We ran HSE06 on CaNiAgSi2 (I-4m2, #119) and found that its ΔHf is -0.33 eV per atom.
When Ra2AuInO4 (P4/mmm, #123) ((110) biaxial strain, ε = -0.75%) is calculated with HSE06 (remark: without LO-TO splitting), the top zone-centre optical mode is 662 cm⁻¹.
We ran r2SCAN on MgZrFe4 (F-43m, #216) and found that its mean atomic volume is 14.4 Å3/atom.
When CdGaAsS (R3m) (-1% biaxial strain in the (0001) plane) is calculated with r2SCAN, the mean atomic volume is 23.6 Å3/atom.